DFT results

According to PBEsol, Li₅Se [P6̄2m] has a density of states within about 0.2 eV of the Fermi level of 0.373 states/eV per atom, an elastic constant C11 of 16.23 GPa, an elastic constant C12 of 26.32 GPa, an elastic constant C13 of 15.17 GPa, an elastic constant C33 of 48.12 GPa and an elastic constant C44 of 25.53 GPa.
According to r²SCAN, MoPt₅ [Cmmm] has a volume of 15.3 Å³/atom.
At the r²SCAN level, CSbV₂ [P6₃/mmc] shows a density of 7.221 g/cm³, a mean distance to the nearest neighbour of 2.255 Å, a lattice constant a of 3.177 Å, a lattice constant c of 12.40 Å and a mean distance from the Sb site to its 12 nearest neighbours of 3.002 Å.
According to PBEsol, CdZn3S3Se [R3m] has a mean electron mass of 0.14 m_e.